{"formula": "AsCa4Cu4Sb3", "sg": "I4mm, No. 107", "xc": "r²SCAN+SOC", "enthalpy of formation [eV per atom]": -0.8}
{"formula": "IrRh", "sg": "P4/mmm, No. 123", "xc": "PBEsol+DMFT", "highest long-lived on-site d-electron moment in the paramagnetic (PM) phase [μ_B]": 0.091, "largest instantaneous d-electron local moment [μ_B]": 1.304, "quasiparticle mass enhancement": 1.092}
{"formula": "Ge2LaZn2", "sg": "C2/m, No. 12", "xc": "MACE-MPA-0 (machine-learned potential)", "volume per atom [Å³ per atom]": 20}
{"formula": "CdPbSn2Te4", "sg": "P2/m, No. 10", "case": "-2.4% uniaxial strain along [001]", "xc": "LDA", "volume per atom [Å³ per atom]": 30}